Simulation summary

Formula  Space group  Case  Functional  Remark  Result
Cu2In2STe3  C2  -  MACE-MPA-0 (machine-learned potential)  without LO-TO splitting  highest optical phonon frequency at Γ 260 cm-1
lithium fluoride  -  (110) in-plane biaxial strain of +1.6%, no out-of-plane cell relaxation  GGA-PBEsol  -  mean nearest-neighbour distance 2.018 Å; shortest Li–neighbor distance in the first coordination shell 2.018 Å; maximum first-shell Li–neighbour separation r_max 2.034 Å